Calculated properties

| Crystal | Symmetry | System | Functional | Result |
|---|---|---|---|---|
| Mg1 N2 Zr1 | Pnma | (100) face, thickness t = 9.6 Å | HSE06 | theoretical band gap 2.79 eV |
| Al3 Ba2 Ge4 Mg1 | P-4m2 | neutral vacant aluminum site (Vac_Al) (4-fold site), supercell of 30 atoms | r²SCAN | mean outward displacement of first-shell atoms from the defect site 0.183 angstrom; largest displacement of a host atom 0.205 angstrom |